First-principles data

With r2SCAN+rVV10, we obtain for Ag1 Al1 As2 Li2 in P42/nnm a calculated band gap of 0.00 eV. With r2SCAN+rVV10, we obtain for Al1 P1 Se1 Zn1 in R3m a calculated band gap of 2.22 eV.